First-principles data

| Formula | Space group | System | Method | Remark | Solute-vacancy binding energy (positive if they attract) [eV] |
|---|---|---|---|---|---|
| NbSi2 | P6_222 | Bi diffusion by exchange with a vacancy, on the Si sublattice, in a pair with one Si vacancy | r2SCAN meta-GGA | not checked against measurements | 0.93 |